Simulation summary

crystal; symmetry; case; theory; remark; result
monoclinic CrSbBi; C2/m; -; HSE; -; mean density of states in a window of roughly ±0.2 eV centred on EF 0.419 states/eV per atom
orthorhombic Cd2AgMgTe4; Ama2; on the lattice of MgAgZn2Te4; r²SCAN; -; mean density of states in a window of roughly ±0.4 eV centred on EF 0.402 states/eV per atom
Sr2GaSe4; P21/c; -; GGA-PBEsol; -; bulk modulus B 36 GPa
rhombohedral Al5In2As6Sb; R3m; -; r²SCAN; -; "unit-cell parameter a 4.137 Å; lattice parameter c 71.47 Å; density ρ 4.401 g/cm3; mean nearest-neighbor separation 2.503 Å"
ZnRhTe; F-43m; on the lattice of MnRhTe; GGA-PBEsol; -; "mean nearest-neighbor separation 2.624 Å; avg. NN distance at the Zn site (4 neighbors) 2.624 Å"
orthorhombic Ga3CoHf4; Pmm2; -; PET-OMat-S (machine-learned potential); -; cell volume per atom 18.1 Å³ per atom
monoclinic Al2InScCu4S4Se4; C2; +1% biaxial strain in the (100) plane; r²SCAN; -; me* 0.21 m_0
monoclinic Bi2MgO4; C2/m; at 3 GPa; r2SCAN0+SOC; -; cell volume per atom 13.7 Å³ per atom
tetragonal Cu3NiPt4; P4/mmm; -; rVV10; -; magnetic moment per atom 0.20 μB per atom
tetragonal SnHgRb2Se4; I-42m; on the lattice of K2HgSnSe4; LDA; -; me* 0.33 m_0
orthorhombic Co3FeGe; Cmcm; at 4 GPa; PBEsol+DMFT; -; "largest lasting magnetic moment of any d shell in the paramagnetic regime 2.491 Bohr magnetons; highest instantaneous on-site magnetic moment of the d electrons 2.711 Bohr magnetons"
Nb2V3N5; P-6m2; -; r²SCAN; -; ΔHf -1.31 eV atom⁻¹
monoclinic NbBi2RbSe6; C2/m; -; GGA-PBEsol; -; ΔHf -0.53 eV atom⁻¹
orthorhombic SnSr3Te4; Pmm2; -; PET-OMat-S (machine-learned potential); without LO-TO splitting; highest optical phonon frequency at Γ 127 1/cm
tetragonal Gd3S2F4; I4/mmm; +3% uniaxial strain along [001]; WC; -; magnetic moment per atom 2.26 μB per atom
tetragonal HfCo2Si2; I4/mmm; +1% uniaxial strain along [110]; r2SCAN+rVV10; -; mean density of states in a window of roughly ±0.2 eV centred on EF 0.460 states/eV per atom